DFT results

Li8Th3ZrTe12 (26-1) (C2, monoclinic) (slab: large) was studied in the study of adsorption in HSE06+D4 (starting from r2SCAN's structures) (remark: on one of two sides that nearly tie), where its energy of adsorption of CO from the D4-corrected HSE06 hybrid functional equals -0.72 eV.

ordered MgHf0.25Ti0.75N2 (01-12) (R-3m, rhombohedral) (slab: large) was studied in the study of adsorption in HSE06+D4 (starting from r2SCAN+rVV10's structures) (remark: on one of two sides that nearly tie), where its energy of adsorption of CO from the D4-corrected HSE06 hybrid functional equals -0.83 eV.

Within the study of adsorption in HSE06+D4 (starting from r2SCAN's structures), Ba3InAs3 (100) (Pnma, orthorhombic) is found to have an energy of adsorption of CO from the D4-corrected HSE06 hybrid functional of -0.57 eV.

The (100) surface of Zn2BeTe3 (Cmc21) was studied in the study of adsorption in HSE06+D4 (starting from r2SCAN+rVV10's structures), where its energy of adsorption of CO from the D4-corrected HSE06 hybrid functional equals -0.35 eV.

AgBi2CuCl8 (010) (P2/c, monoclinic) (slab: large) was studied in the study of adsorption in HSE06+D4 (starting from r2SCAN's structures), where its energy of adsorption of CO from the D4-corrected HSE06 hybrid functional equals -0.43 eV.

Within the study of adsorption in HSE06+D4 (starting from r2SCAN+rVV10's structures), the (20-1) surface of Mg2HfTiN4 (C2/c) is found to have an energy of adsorption of CO from the D4-corrected HSE06 hybrid functional of -0.93 eV.

Within the study of adsorption in HSE06+D4 (starting from r2SCAN+D3's structures), Ca2ZrSnN4 (121) (P2/c, monoclinic) (slab: large) is found to have an energy of adsorption of CO from the D4-corrected HSE06 hybrid functional of -1.91 eV.

Within the study of adsorption in HSE06+D4 (starting from r2SCAN+rVV10's structures), ordered W8.5Mo1.5S19 (010) (Imm2, orthorhombic) (slab: large) is found to have an energy of adsorption of CO from the D4-corrected HSE06 hybrid functional of -1.46 eV.

Within the study of adsorption in HSE06+D4 (starting from r2SCAN's structures), the (01-12) surface of delafossite CuGaO2 (R-3m) (slab: large) is found to have an energy of adsorption of CO from the D4-corrected HSE06 hybrid functional of -0.37 eV.

The (101) surface of Cs2NbI4F2 (I4/mmm) was studied in the study of adsorption in HSE06+D4 (starting from r2SCAN+rVV10's structures), where its energy of adsorption of CO from the D4-corrected HSE06 hybrid functional equals -0.21 eV.

Within the study of adsorption in HSE06+D4 (starting from r2SCAN+rVV10's structures), the (001) surface of NbF4 (niobium tetrafluoride) (I4/mmm, tetragonal) is found to have an energy of adsorption of CO from the D4-corrected HSE06 hybrid functional of -0.11 eV.

Within the study of adsorption in HSE06+D4 (starting from r2SCAN's structures), half-Heusler ScPtSb (110) (F-43m, cubic) (slab: large) is found to have an energy of adsorption of CO from the D4-corrected HSE06 hybrid functional of -1.60 eV.

chalcopyrite copper iron sulfide (100) (slab: large) was studied in the study of adsorption in HSE06+D4 (starting from r2SCAN's structures), where its energy of adsorption of CO from the D4-corrected HSE06 hybrid functional equals -0.54 eV.

The (331) surface of Li2IrO3 (lithium iridate) (C2/m, monoclinic) (slab: large) was studied in the study of adsorption in HSE06+D4 (starting from r2SCAN's structures), where its energy of adsorption of CO from the D4-corrected HSE06 hybrid functional equals -2.49 eV.

Within the study of adsorption in HSE06+D4 (starting from r2SCAN's structures), Ta2Ru8Al7Ge (001) (Amm2, orthorhombic) (remark: on one of two sides that nearly tie) is found to have an energy of adsorption of CO from the D4-corrected HSE06 hybrid functional of -0.87 eV and a difference in adsorption energies (H minus CO) at the HSE06-D4 level of 0.28 eV.

Within the study of adsorption in HSE06+D4 (starting from r2SCAN+rVV10's structures), PSeBr (10-1) (P21/c, monoclinic) is found to have an energy of adsorption of CO from the D4-corrected HSE06 hybrid functional of -0.13 eV.